MgTaN2 [#141] by HSE06 -> calculated E_g 0.00 eV
SiB4Se4(001) surface [#82] by r²SCAN -> surface energy 0.80 J/m^2
Bi2SnTe4 [R-3m] by r²SCAN+rVV10 -> static relative permittivity 125.7
LiBaTe2 [#129] by r²SCAN+rVV10 -> enthalpy of formation -1.47 eV/atom
HfZr2TiHg4 [#123] by GGA-PBEsol -> volume 19.8 Å^3/atom
Na6O(PO4)Cl [F-43m] by HSE06 -> calculated E_g^dir 4.13 eV
KNaGa2Te4 [#15] by HSE06 -> calculated E_g^dir 2.09 eV
ZrPtCd2 [#216] by HSE06 -> calculated E_g 0.00 eV